Simulation summary

* alpha-cristobalite SiO2 (101) surface carrying 4.9 × 10¹⁴ single silanols/cm², band of the O-H stretch of weakly hydrogen-bonded OH bonded to Si (the lower in wavenumber of 2 such; one mode per cell) at the reacting site before the step O-HfI3* + H2S → O-HfI2(SH)* + HI (earlier: HfI4 binds at O-H and loses I as HI), 1.6 nm² cell: DFT-PBEsol (remark: not checked against measurements) infrared intensity (per cell, field normal to the surface) 150 km/mol
* (0001)-oriented β-Si3N4 with 6.0 NH2 and 6.0 NH surface species per nm², band of the antisymmetric N-H stretch of hydrogen-bonded NH2 bonded to Hf and Si (mixed with the N-H stretch of weakly hydrogen-bonded NH2 bonded to Hf and Si; one mode per cell) at the reacting site after the step N-H* + HfI4 → N-HfI3* + HI, 1.5 nm² cell: rev-vdW-DF2 (remark: not checked against measurements; the product may have lower forms) infrared intensity (per cell, field normal to the surface) 29 km/mol